Calculated properties

hexagonal lanthanum oxide, La-site Y neighboring a vacancy on the O sublattice, charge +1, spin 1/2, on the O site with 6 La at a mean 2.73 Å, about Cs symmetry, nucleus: La with 7 O at 2.35 to 2.74 Å, 7.33 Å from the atom with the most spin by DFT-HSE06 → Voronoi spin population of the atom 0.001 electrons
ZnInGaO4 (indium gallium zinc oxide) [R3m], Zn-site Co, 1 × 10²⁰ neutral defects per cm³, each with 3 unpaired electrons, ordered configuration, averaged over crystal directions by HSE06 (partly with r²SCAN force constants) + T-matrix and Boltzmann transport (remark: the same calculation in r2SCAN missed its lab check; leaves out scattering by the defect's spin or reorientation; the real, disordered material conducts heat much less well; probably a little high, from the phonon mesh) → relative reduction in κ_ph (300 K) 0.80 %, excess thermal resistivity at 300 K 0.33 m K/kW